Calculated properties

Calculations on a Ga atom (bonded to 4 O; 2.37 Å from the defect) at interstitial H (charge -1; as a hydroxyl; nearest metals Ga at 2.4 Å, In at 2.5 Å, Zn at 2.6 Å, In at 2.7 Å and Zn at 2.7 Å) in a-InGaZnO4 (cooling rate 270 K/ps) with HSE06 on r2SCAN geometries (remark: such values missed their lab check; a learned potential made the glass; it may ionize in a larger cell; metals trap two of the electrons, and in HSE06 such forms are almost never as stable as charge +1; includes a lasting rearrangement of the glass) yield a quadrupole interaction constant C_Q of the ⁷¹Ga nucleus of -23.4 MHz.
With PBEsol ΔSCF on r2SCAN+rVV10 geometries, we obtain for a C atom (bonded to O and Co, and to 2 Ru and Al of the surface; one of 3 alike) of intact adsorbed dicobalt hexacarbonyl tert-butylacetylene on clean RuAl(110) (coverage 1.00 per nm²) (remark: its lab check passed, but had no case like this; at best metastable, as a reacted form is lower) a C 1s binding energy (referenced to the Fermi level, calibrated to one measured line) of 285.52 eV.
Calculations on an I atom (bonded to 3 Ru of the surface) of reacted HI (split into I (on Ru) and H (on Ru)) on bare Ru(0001) (coverage 0.99 per nm²) with r2SCAN+rVV10 (remark: other products may be lower) yield a shortest I–Ru_surf bond distance of 2.71 angstrom, a longest adsorbate–surface I–Ru bond of 2.72 angstrom and a height z (z = 0 at the top heavy atom of the adsorbate-free surface) of 2.2 angstrom.
With optB88-vdW//rev-vdW-DF2, we obtain for surface decomposition of AlHF2* to AlHF* + F* on the Al termination of Al3Ta(110) (remark: this method puts whole depositions too far uphill) a surface reaction energy ΔE, each adsorbate in its own cell of 0.76 eV.
Calculations on the reaction CH2CHCHCH2O* + O* → CH2CHCHCHO* + OH* on Rh(211) with r2SCAN+rVV10//rev-vdW-DF2 (remark: not checked against measurements; the slab's lower magnetic state isn't used) yield a surface reaction energy ΔE, each adsorbate in its own cell of -0.98 eV.
With DFT-PBEsol, we obtain for the band of the antisymmetric C-H stretch of CH3 bonded to C (2 modes per cell) at the reacting site after the step EtSH → SEt* + H* (EtSH dissociates at a bond to H) on bare Co(0001) surface (0.8 nm² cell) (remark: the product may have lower forms) an average length of the stretching bonds of 1.104 angstrom.
With BEEF-vdW on rev-vdW-DF2 geometries, we obtain for an ordered monolayer of the silanetriol C18H40O3Si (O-H* + R-Si(OH)3 → O-Si(OH)2R* + H2O, R = octadecyl) on 4H-SiC(0001), with one OH on each top Si atom (3.49 molecules per nm², 2 per cell) (remark: this kind of calculation missed its lab check; on the hexagonally stacked one of this polytype's two terraces; such changes were mostly too negative; the silanes aren't cross-linked; a proton has passed between the heads, so the equation gives their average form) a work function change upon coating (vacuum level shift, no band bending) of 0.59 eV.
With r2SCAN+rVV10, we obtain for one Kr atom in a-HfSiO4 (at one cell's bottleneck, in a ring of 3 Hf, 4 Si and 7 O atoms, centred 1.94 Å from the nearest atom of the undisturbed glass, closest contact Kr to O 2.53 Å, at the transition state) (remark: a learned potential made the glass; bonds of the glass change) a highest harmonic normal-mode frequency of the gas species with the glass network fixed of 220 cm^-1 and a 2nd highest harmonic vibrational wavenumber of the guest in the rigid glass of 110 cm^-1.
Calculations on the reaction O-H* + YCp3 → O-Y(C5H5)2* + CpH (first ligand exchange) on hydroxylated α-cristobalite SiO2(101) with 4.9 single silanols per nm² (1.63 nm² cell) with rev-vdW-DF2//r2SCAN+rVV10 (remark: not checked against measurements) yield a precursor-state adsorption energy before reaction (negative = bound) of -1.29 eV, an E(separated products) − E(separated reactants) of -0.68 eV, a ΔE_rxn from the separated reactants to the separated products, at the most favourable site found of -1.03 eV, an energy of reaction from isolated reactants to adsorbed products, before any product desorbs of -1.34 eV and an energy of desorption of the gaseous product of 0.66 eV.
With B2GP-PLYP-D3(BJ)//ωB97X-D3(BJ), we obtain for the gas-phase dissociation tBuSH → (CH3)2CSH + CH3 (parent molecule: tert-butanethiol) (remark: not checked against measurements) a dissociation energy at 0 K of 3.40 eV.
Calculations on the step edge parallel to [010] between (100) terraces of Mo (Im-3m, no. 229) (unreconstructed, one layer high, from the vicinal (501) surface with terraces 7.8 Å wide, for the Mo atom with 9 neighbours within 3.25 Å) with DFT-PBEsol yield a z − z_bulk (z along the outward normal of the vicinal surface) of -0.17 angstrom, a mean bond strain with respect to the bulk crystal of -2.2 % and an εd − EF (occupied states only) of -2.00 eV.
With optB88-vdW//rev-vdW-DF2, we obtain for cyclo[C(CH2CH3)(SiH3)CHCHCHCH] adsorbed on Ru/Si-terminated CsCl-type RuSi(110) (remark: the same calculation in rev-vdW-DF2 missed its lab check on binding energies) a ΔG of adsorption at 200 °C and a pressure of 10 Pa, harmonic adsorbate model of -0.65 eV, a ΔG of adsorption at 300 °C and a pressure of 10 Pa, harmonic adsorbate model of -0.33 eV and a ΔG of adsorption at 400 °C and a pressure of 10 Pa, harmonic adsorbate model of -0.01 eV.
With rev-vdW-DF2//r2SCAN+rVV10, we obtain for bis(ethylcyclopentadienyl)ruthenium adsorbed on a full inhibitor layer of butylphosphonic acid (bound by BuPO3H2 + H* → PC4H10O3* + H2; 5.1 per nm²) on Si(100)-(2×1), with one H on each dimer atom (1.18 nm² cell) (remark: not checked against measurements) a molecular E_ads, negative for exothermic adsorption of -0.55 eV.
With RPBE-D3//r2SCAN+rVV10, we obtain for HF adsorbed on bare tetragonal SrTiO3(001) with TiO2 termination (coverage 0.83 per nm², intact) (remark: not checked against measurements; the real surface's reconstruction is left out; at best metastable, as a reacted form is lower in r2SCAN+rVV10) an E_slab+ads − E_slab − E_ads,free of -0.50 eV.
Calculations on Ge–Ge bond oxidation in GeH(GeH3)F-GeH3 (a germanium cluster model) by H2O2 in aqueous solution (3 further explicit waters, etchant at 1 mol/L, multistep oxidation) with ωB97M-V/SMD//B3LYP-D4 (remark: this method missed its lab check) yield a free energy of the pre-reaction complex with respect to the isolated reactants at 25 °C of 25.9 kJ/mol, a free energy ΔG of the reaction intermediate referenced to infinitely separated reactants (adduct, 25 °C) of 72.8 kJ/mol, a Gibbs energy of the second transition state relative to the separated reactants (2 Ge-O bonds form, Ge-Ge breaks and O-O breaks, 25 °C) of 132.8 kJ/mol and a free energy of the product complex with respect to the isolated reactants at 25 °C of -352.1 kJ/mol.
With r2SCAN+rVV10, we obtain for pyridine adsorbed on non-crystalline HfO2 with 6.7 surface OH groups per square nanometer (1.19 nm² cell) (remark: not checked against measurements; one patch of a glass that a learned potential made) a molecular E_ads, negative for exothermic adsorption of -1.37 eV.
With PBEsol on HSE06 geometries, we obtain for Ge at the Al position paired with an Al vacancy in alpha-Al2O3 (R-3c, no. 167) (charge 0, spin 1, about C1 symmetry, nucleus: Al with 6 O at 1.84 to 1.99 Å, 1.87 Å from the atom with the most spin, mean of 2 alike) (remark: the ground state is unsure) an aluminum-27 nuclear quadrupole coupling eQV_zz/h of -1.78 MHz and an integrated spin magnetization in the atom's Voronoi volume of -0.003 electrons.
Calculations on the gas-phase dissociation GaMe2(NCO)⁻ → GaMe2 + NCO⁻ with ωB97M-V//ωB97X-D3(BJ) (remark: not checked against measurements) yield an energy change on dissociation at 0 K of 1.69 eV.
With vdW-DF2, we obtain for CHF3/(2×2)-O/Ir(111) with a quarter monolayer of fcc-site O (coverage 0.98 per nm², intact) (remark: not checked against measurements) an E_slab+ads − E_slab − E_ads,free of -0.26 eV.
Calculations on the gas-phase dissociation SnMe(NH2)⁺ → SnMe⁺ + NH2 with ωB97M-V//ωB97X-D3(BJ) (remark: not checked against measurements) yield an energy change on dissociation at 0 K of 1.95 eV.
Calculations on atomic P overlayer on the Al-terminated (001) plane of theta-phase CuAl2 (1.46 nm² cell) with rev-vdW-DF2 (remark: the surface itself rearranges) yield a work function of the adsorbate-covered surface at 8.2 per nm² of 5.33 eV and a Δq_Bader per adsorbate (mean, negative for electron gain) at 8.2 nm⁻² of -1.48 e.
With PBE0-D3(BJ)//ωB97X-D3(BJ), we obtain for the gas-phase dissociative ionization e⁻ + FeCp(CO)2 → FeCp(CO)⁺ + CO + 2 e⁻ (remark: not checked against measurements; a ground state's spin is unsure) a 0 K thermochemical threshold energy of 8.40 eV.
With DFT (r2SCAN), we obtain for HfAu3 (Pmmn) (r2SCAN structure, axes a < c < b) an a-axis ρ₀λ figure of merit in the constant-mean-free-path approximation of 16.2 ×10⁻¹⁶ Ω m², a (ρ₀λ)_b, constant mean free path of 9.45 ×10⁻¹⁶ Ω m², a product of bulk resistivity and electron mean free path for current along c, with constant mean free path of 22.2 ×10⁻¹⁶ Ω m² and a ρ·λ (constant-MFP model, with ρ taken as 3/Tr σ) of 14.1 ×10⁻¹⁶ Ω m².
With RPBE on rescaled rev-vdW-DF2 geometries, we obtain for the Al(111) slab with a single Hf-for-Al substitution at 4.7 Å depth (remark: the same calculation in rev-vdW-DF2 missed its lab check on pure metals) a substitution energy of Hf for Al relative to bulk Hf and bulk Al of -1.07 eV.